DFT results

- tetragonal Al3Cu2Rh in P4/mmm, (110) surface plane, 10.7 Å film: DFT (PBEsol) WF 4.73 eV
- rhombohedral ordered InP0.8As0.2 in R-3m, (11-20) surface plane, 5.8 Å film: HISS WF 4.95 eV
- orthorhombic Ga2Ru in Fddd, (001) surface plane, 13.0 Å film: r2SCAN meta-GGA WF 4.41 eV
- RhPd, (0001) film, about 9 Å thick ({0001} on the underlying hexagonal axes), with Li for the outermost Pd: rVV10 WF 3.66 eV
- BaMg2Au in Cmcm, (001) surface, 16.8 Å film: r²SCAN+SOC WF 3.19 eV
- orthorhombic AuPtCa2 in Amm2, (010) surface plane, 5.8 Å film: MVS (remark: doubtful) WF 2.94 eV
- Y3C, (11-20) film, about 7 Å thick, with Sc for the outermost Y: HSE06 hybrid DFT WF 2.84 eV
- orthorhombic Co2Y2Mg3 in Cmmm, (100) surface plane, 5.6 Å film: DFT (PBEsol) WF 3.52 eV